{"formula": "zinc-blende SiGe", "sg": "F-43m", "case": "Ta on Si's site, an ordered alloy, in its lowest form at each charge", "xc": "DFT-r2SCAN", "remark": "one charge would lose its carrier to a band; not checked against measurements", "(+/0) level relative to the valence band maximum [eV]": -0.21, "pressure dependence of the (+1/0) level above EV, d(ET − EV)/dP [meV/GPa]": 80, "pressure coefficient of the depth of the (+1/0) charge transition level below the conduction band edge [meV/GPa]": -97}
{"formula": "HZO", "sg": "P-1", "case": "substitutional B impurity at the Hf site, alloy with an ordered atomic arrangement", "xc": "r2SCAN with HSE06 band edges + a polaron self-interaction correction", "remark": "the host's gap may be too narrow; the carriers probably lie mostly on the host's atoms; this method missed its lab check", "(0/-) level relative to the valence band maximum [eV]": 1.11, "(0/-) level's depth below the conduction band minimum [eV]": 4.27}
{"formula": "YAl3N4", "sg": "Cm", "case": "substitutional Fe impurity at the Al site, ordered alloy, Wyckoff position 2a, coordinated by 4 N at an average distance of 1.96 Å", "xc": "r2SCAN with HSE06 band edges", "remark": "less sure for a partly filled d or f shell; a charge may not be stable; the carriers may be the host's own; the host's gap may be too narrow; this method missed its lab check", "(3+/2+) level relative to the valence band maximum [eV]": 0.06, "(3+/2+) level's depth below the conduction band minimum [eV]": 3.65}
{"formula": "ferroelectric orthorhombic hafnium oxide", "case": "substitutional C impurity at the O site, Wyckoff 4a site, coordinated by 4 Hf and 3 O, mean neighbour distance 2.33 Å", "xc": "DFT-HSE06", "remark": "an unsure finite-size correction; the host's gap may be too narrow", "(6+/4+) level relative to the valence band maximum [eV]": 2.28, "(6+/4+) level's depth below the conduction band minimum [eV]": 3.79}
{"formula": "interstitial Ni atom located within the sheet of suspended monolayer InSe", "xc": "r2SCAN+rVV10", "remark": "such values missed their lab check", "(+/0) level relative to the valence band maximum [eV]": 0.62, "(+/0) level's depth below the conduction band minimum [eV]": 1.45, "vacuum-referenced (+1/0) charge transition level [eV]": -5.65}
{"formula": "N_O in amorphous In-Ga-Zn-O (In:Ga:Zn = 10:1:1)", "case": "O site originally coordinated by Zn (1.97 Å), two In (2.13 and 2.21 Å) and Ga (2.15 Å)", "xc": "DFT-HSE06", "remark": "a learned potential made the glass; not checked against measurements, and a related check on crystals missed; one site in one model", "(+/-) level relative to the valence band maximum [eV]": 1.85}
{"formula": "IGZO", "sg": "P2/m", "case": "oxygen divacancy, cation-ordered structure, O site coordinated by 2 Ga + 2 Zn (mean distance 1.99 Å) and O site coordinated by 2 Ga + 2 Zn (mean distance 1.99 Å), total magnetic moment 1 μB for q = +1 and 0 μB for q = 0, metastable configuration at q = +1", "xc": "DFT-HSE06", "remark": "one charge is never the lowest (negative U)", "(+/0) level relative to the valence band maximum [eV]": 2.24, "(+/0) level's depth below the conduction band minimum [eV]": 0.78}
{"formula": "P on S's site in free-standing monolayer GeS (puckered)", "xc": "DFT-HSE06", "remark": "such values missed their lab check", "(+/0) level relative to the valence band maximum [eV]": 0.32, "(+/0) level's depth below the conduction band minimum [eV]": 2.14, "vacuum-referenced (+1/0) charge transition level [eV]": -5.27, "(0/-) level relative to the valence band maximum [eV]": 1.06, "(0/-) level's depth below the conduction band minimum [eV]": 1.40, "vacuum-referenced (0/-1) charge transition level [eV]": -4.53}
{"formula": "4H-silicon carbide", "sg": "P6_3mc", "case": "substitutional La impurity at the C site, site 2b, first coordination shell 4 × Si, average site–Si distance 1.88 Å", "xc": "DD-RSH-CAM", "remark": "less sure for a partly filled d or f shell; this method missed its lab check", "(3+/2+) level relative to the valence band maximum [eV]": 1.10, "(3+/2+) level's depth below the conduction band minimum [eV]": 2.24, "(0/-) level relative to the valence band maximum [eV]": 2.36, "(0/-) level's depth below the conduction band minimum [eV]": 0.97}
{"formula": "interstitial Mo in OSG (SiCOH) (a quarter of bridging linkages CH2)", "case": "average of the lowest-energy sites of the cells", "xc": "PBEsol on r2SCAN geometries", "remark": "not checked against measurements; the glass is a bond-switching model", "(2+/+) level relative to the valence band maximum [eV]": 0.92}
{"formula": "zinc-blende GaP", "sg": "F-43m", "case": "Mg on Ga's site next to interstitial H, in its lowest form at each charge", "xc": "DFT-HSE06", "remark": "the pair may not be bound; not checked against measurements", "(0/2-) level relative to the valence band maximum [eV]": 1.80, "pressure dependence of the (0/-2) level above EV, d(ET − EV)/dP [meV/GPa]": -18, "pressure coefficient of the depth of the (0/-2) charge transition level below the conduction band edge [meV/GPa]": -1}
{"formula": "molybdenite (molybdenum disulfide)", "sg": "P6_3/mmc", "case": "interstitial K atom", "xc": "DD-RSH-CAM + a hydrogenic model with r2SCAN's band mass", "remark": "a lower state may be missing; this method missed its lab check", "(+/0) level relative to the valence band maximum [eV]": 1.38, "(+/0) level's depth below the conduction band minimum [eV]": 0.09}
{"formula": "zinc-blende gallium arsenide", "sg": "F-43m", "case": "substitutional Ru impurity at the Ga site", "xc": "DD-RSH-CAM", "remark": "not converged with the cell's size; spin-orbit coupling matters here, and is left out; less sure for a partly filled d or f shell", "(0/-) level relative to the valence band maximum [eV]": 1.32, "(0/-) level's depth below the conduction band minimum [eV]": 0.26}
{"formula": "monoclinic zirconia", "sg": "P2_1/c", "case": "substitutional W impurity at the Zr site, total magnetic moment 0 μB for q = +2 and 1 μB for q = +1", "xc": "DFT-r2SCAN", "remark": "this method missed its lab check", "(2+/+) level relative to the valence band maximum [eV]": 2.37, "(2+/+) level's depth below the conduction band minimum [eV]": 1.78}
{"formula": "an adatom of S on free-standing monolayer 2H-WSe2", "xc": "dielectric-dependent range-separated hybrid r2SCAN", "remark": "the same atoms are lower as another defect; a charge is only barely stable; such values missed their lab check", "(0/-) level relative to the valence band maximum [eV]": 2.53, "(0/-) level's depth below the conduction band minimum [eV]": 0.05, "vacuum-referenced (0/-1) charge transition level [eV]": -3.24}
{"formula": "diamond cubic Si", "sg": "Fd-3m", "case": "Sn on Si's site next to a vacancy of Si, net spin 2 μB at charge 0 and 1 μB at charge -1", "xc": "DD-r2SCAN", "remark": "it has rearranged away from the named sites; the spin is unsure", "(0/-) level relative to the valence band maximum [eV]": 0.69, "(0/-) level's depth below the conduction band minimum [eV]": 0.46}
{"formula": "free-standing 2H-MoSe2 monolayer containing Mn_Mo beside V_Se", "xc": "DFT-HSE06", "remark": "such values missed their lab check", "(+/0) level relative to the valence band maximum [eV]": 0.23, "(+/0) level's depth below the conduction band minimum [eV]": 1.74, "vacuum-referenced (+1/0) charge transition level [eV]": -5.49, "(0/-) level relative to the valence band maximum [eV]": 1.30, "(0/-) level's depth below the conduction band minimum [eV]": 0.67, "vacuum-referenced (0/-1) charge transition level [eV]": -4.42}
{"formula": "interstitial Li inside the layer in free-standing monolayer 2H-MoTe2", "xc": "rev-vdW-DF2", "remark": "the same atoms are lower as another defect; such values missed their lab check", "(+/0) level relative to the valence band maximum [eV]": -0.04, "(+/0) level's depth below the conduction band minimum [eV]": 1.15, "vacuum-referenced (+1/0) charge transition level [eV]": -5.12, "(0/-) level relative to the valence band maximum [eV]": 0.82, "(0/-) level's depth below the conduction band minimum [eV]": 0.29, "vacuum-referenced (0/-1) charge transition level [eV]": -4.26}
{"formula": "Ga-substitutional Sb in freestanding ML GaTe", "xc": "DFT-HSE06", "remark": "such values missed their lab check", "(-/2-) level relative to the valence band maximum [eV]": 2.42, "(-/2-) level's depth below the conduction band minimum [eV]": -0.25, "vacuum-referenced (-1/-2) charge transition level [eV]": -3.31}
{"formula": "YAG (YAG)", "case": "substitutional C impurity at the Al site, 24d site, 4-fold O coordination, mean distance 1.77 Å", "xc": "r2SCAN with HSE06 band edges", "remark": "the host's gap may be too narrow; this method missed its lab check", "(+/-) level relative to the valence band maximum [eV]": 4.98, "(+/-) level's depth below the conduction band minimum [eV]": 1.28}
{"formula": "N_O in amorphous In-Ga-Zn-O (In:Ga:Zn = 2:1:1)", "case": "parent site O, CN = 3: Ga (1.84 Å), Zn (1.86 Å), In (2.14 Å)", "xc": "DFT-HSE06", "remark": "a learned potential made the glass; not checked against measurements, and a related check on crystals missed; one site in one model; includes a lasting rearrangement of the glass", "(+/-) level relative to the valence band maximum [eV]": 1.87}
{"formula": "an extra Zn atom in amorphous ZrO2", "case": "mean over cells' lowest sites", "xc": "r2SCAN+rVV10 on r2SCAN geometries", "remark": "not checked against measurements; a learned potential made the glass; charge or spin leaves the guest in some cells; a charge between them is left out, as it didn't stay on the guest", "(2+/0) level relative to the valence band maximum [eV]": 3.36}
{"formula": "wurtzite zinc oxide", "sg": "P6_3mc", "case": "Zn vacancy, total magnetic moment 2 μB for q = 0 and 1 μB for q = -1", "xc": "DD-r2SCAN", "(0/-) level relative to the valence band maximum [eV]": 1.26, "(0/-) level's depth below the conduction band minimum [eV]": 2.09}
{"formula": "rock-salt magnesium oxide", "case": "substitutional S impurity at the O site", "xc": "r2SCAN with HSE06 band edges + a polaron self-interaction correction", "remark": "may be too deep; the host's gap may be too narrow", "(+/0) level relative to the valence band maximum [eV]": 1.17, "(+/0) level's depth below the conduction band minimum [eV]": 5.37}
{"formula": "diamond-cubic Ge", "sg": "Fd-3m", "case": "N on Ge's site next to Si on Ge's site, net spin 0 μB at charge +1 and 1 μB at charge 0", "xc": "DFT-HSE06", "(+/0) level relative to the valence band maximum [eV]": 0.12, "(+/0) level's depth below the conduction band minimum [eV]": 0.68}
{"formula": "alpha-alumina", "sg": "R-3c", "case": "substitutional Ru impurity at the Al site, total magnetic moment 2 μB for q = +1 and 1 μB for q = 0", "xc": "HISS", "remark": "this method missed its lab check", "(+/0) level relative to the valence band maximum [eV]": 3.12, "(+/0) level's depth below the conduction band minimum [eV]": 6.32}
{"formula": "zinc-blende indium phosphide", "sg": "F-43m", "case": "complex formed by a substitutional O impurity at the P site and a P antisite on the In site, minimum-energy configuration at every charge state", "xc": "DFT-HSE06", "(3+/+) level relative to the valence band maximum [eV]": 0.20}
{"formula": "O_i in a-Ga-Zn-O (Ga:Zn = 1:5)", "case": "site optimized at q = 0 to a peroxide unit, with Zn neighbors 2.01, 2.05 and 2.08 Å from one O and 2.00 and 2.14 Å from the other", "xc": "DFT-HSE06", "remark": "a learned potential made the glass; not checked against measurements, and a related check on crystals missed; one site in one model; includes a lasting rearrangement of the glass", "(0/2-) level relative to the valence band maximum [eV]": 1.44}
{"formula": "rutile (titanium dioxide)", "case": "substitutional Si impurity at the Ti site", "xc": "r2SCAN with HSE06 band edges + a polaron self-interaction correction", "remark": "may be too deep; a charge may not be stable; the host's gap is unsure; the carriers probably lie mostly on the host's atoms", "(+/0) level relative to the valence band maximum [eV]": 0.28, "(+/0) level's depth below the conduction band minimum [eV]": 3.09}
{"formula": "CuAu-type InGaAs2", "case": "As antisite on the In site, atomically ordered alloy, global-minimum geometry for each charge state q", "xc": "DD-r2SCAN", "remark": "not checked against measurements", "(2+/+) level relative to the valence band maximum [eV]": 0.32, "pressure dependence of the (+2/+1) level above EV, d(ET − EV)/dP [meV/GPa]": 6, "pressure coefficient of the depth of the (+2/+1) charge transition level below the conduction band edge [meV/GPa]": 94}
{"formula": "interstitial W inside the layer in free-standing monolayer WSSe (Janus 2H)", "xc": "r2SCAN+rVV10", "remark": "the same atoms are lower as another defect; a charge between them is left out, and may be lower; such values missed their lab check", "(0/2-) level relative to the valence band maximum [eV]": 2.09, "(0/2-) level's depth below the conduction band minimum [eV]": -0.24, "vacuum-referenced (0/-2) charge transition level [eV]": -3.57}
{"formula": "Si2ON2", "sg": "Cmc21", "case": "F on N's site", "xc": "G0W0@r2SCAN + r2SCAN relaxation energies", "remark": "the host's gap may be too narrow; the carriers probably lie mostly on the host's atoms; not converged with the cell's size; not checked against measurements", "(2+/0) level relative to the valence band maximum [eV]": 3.06}